{"formula": "K2CeMgSe4", "sg": "P2/m", "xc": "r²SCAN+rVV10", "band center ε_4p − E_VBM of occupied Se states [eV]": -1.27}
{"formula": "tetragonal CaAu2Al4Si", "sg": "P4/nmm", "xc": "r²SCAN", "bulk modulus B0 [GPa]": 100}